Simulation summary

## monoclinic Ge2SiC (space group #6)
HSE06 results
electronic density of states near the Fermi level (within about 0.4 eV): 0.041 states/eV per atom

## monoclinic FeBi2HfO6 (space group #14)
r²SCAN+rVV10 results
hole eff. mass (directional harmonic avg.): 5.464 m_e
highest spin magnetic moment among all atomic sites: 3.545 μ_B